[r²SCAN+rVV10] polar Pca2_1 Hf0.5Zr0.5O2(001) slab between the (110) faces of two molybdenum electrodes shorted together, 8 cation planes thick, ordered alloy, bcc Mo strained to fit the film, abrupt single-domain model, polarization counted from cubic fluorite, polarized from bottom to top, with one added H atom in the top electrode, one per 79 Å², neutral cell, planes counted from the interface that the polarization points away from (remark: not checked against measurements): ΔE_band relative to E_F at cation plane no. 7 (defective − defect-free) = -0.02 eV, ΔE_band relative to E_F at cation plane no. 8 (defective − defect-free) = -0.03 eV